Calculated properties

Within r²SCAN+rVV10, monoclinic (P21/c) HfO2 with Sr on 6.25% of the cation sites and Nb on 12.5% of the cation sites (stress-free, one quasi-random Hf26Nb4Sr2O64 cell) (remark: not checked against measurements) is found to have a VRH bulk modulus of 174 GPa and a G_VRH of 96 GPa.